Calculated properties

With transition-state theory on r²SCAN+rVV10, we obtain for the reaction Si-O + H2O → Si-OH + H-O of one molecule with one Si-O bond in porous organosilicate glass (SiCOH) with two methyl groups to three Si (modelled as Si27C18O45H54) (at one 1.62 Å bond picked as typical, with the attacked Si bonded to 3 O and 1 C, and the leaving O to 2 Si at an angle of 141° to the bond) (remark: not checked against measurements; the glass is a bond-switching model; may be several orders of magnitude too high; no tunnelling or back reaction) a log10 of the rate constant in s⁻¹ (once the molecule is beside the bond, 25 °C) of -15.5 and a log10 of the rate per bond in s⁻¹ (in equilibrium with the gas at 1 bar, 25 °C) of -17.2.

Calculations on the gas-phase dissociation SiCl2(OH)⁺ → SiCl(OH) + Cl⁺ with ωB97M-V//ωB97X-D3(BJ) (remark: not checked against measurements) yield a dissociation energy at 0 K of 8.16 eV.

Calculations on a Ga dangling bond (backed by three N) with added Cl near the interface of Al2O3 on Al0.25Ga0.75N(0001) (0.8 Å into the Al0.25Ga0.75N from interface 1, the Ga face, (0001), of Al0.25Ga0.75N against Al2O3) with HISS (remark: one site in one model; the site was built around H, so may be tight; a lower structure may be missing; the passivant also bonds to other atoms; not checked against measurements) yield a binding energy (positive if bound) relative to a free Cl atom (Fermi level at the VBM of Al0.25Ga0.75N) of 0.53 eV.

With r2SCAN, we obtain for a-In-Ga-Zn-O (In:Ga:Zn = 2:1:1) containing an O_i defect (at a site where it rests at charge 0 as a peroxide ion, with O bonded to Ga at 2.01 Å, In at 2.18 Å, and O bonded to In at 2.20 Å, In at 2.21 Å, In at 2.60 Å) (remark: a learned potential made the glass; not checked against measurements, and a related check on crystals missed; a single hole may be bound too weakly; one site in one model) an effective correlation energy U of -0.32 eV.

Calculations on the pre-reaction complex of the gas-phase ligand exchange SiH(CH₃)₃ + AlCl₃ → SiHCl(CH₃)₂ + Al(CH₃)Cl₂ (singlet) with r²SCAN-D4//ωB97X-D3(BJ) (remark: not checked against measurements) yield an enthalpy at 298 K relative to the separated reactants of -61.6 kJ/mol.

Calculations on the gas-phase reaction Rh(EtCp)(C2H4)2 → Rh(EtCp)(C2H4) + C2H4 with a collision-limit estimate on CCSD(T)//PBE0-D3(BJ) (remark: not checked against measurements) yield a log10 of an upper bound on the high-pressure rate constant in s⁻¹ (200 °C) of 0.1, a log10 of an upper bound on the high-pressure rate constant in s⁻¹ (300 °C) of 3.3 and a log10 of an upper bound on the high-pressure rate constant in s⁻¹ (400 °C) of 5.6.

Calculations on Si on Hf's site next to a vacancy of O in monoclinic HfO2 (P21/c) (charge +1, spin 1/2, on the O site with 3 Hf at a mean 2.08 Å, about C1 symmetry, nucleus: O with 4 Hf at 2.11 to 2.30 Å, 2.11 Å from the atom with the most spin) with r²SCAN on HSE06 geometries (remark: this charge is never the stable one) yield a quadrupole coupling eQVzz/h of ¹⁷O of -0.70 MHz and a net spin on the atom (in its Voronoi cell) of 0.014 electrons.

Calculations on an In atom (neighbours O at 2.11, 2.15, 2.21 and 2.37 Å; H at 1.73 Å; nearest metal Zn at 3.06 Å; 1.73 Å from the defect) at interstitial H (charge -1; as H on metal; nearest metals In at 1.7 Å, Ga at 2.4 Å, In at 2.6 Å, In at 3.1 Å and In at 3.2 Å) in amorphous InGaZnO4 with r2SCAN (remark: not checked against measurements; a learned potential made the glass; usually not the lowest form at this charge; without the cell's charged background, about 0.2 eV higher per unit of positive charge; with the core hole its sign may differ) yield an initial-state In 1s binding-energy shift (relative to its element's mean in the defect-free film) of 0.02 eV and an initial-state In 1s binding-energy shift (relative to the same atom without the defect) of -0.38 eV.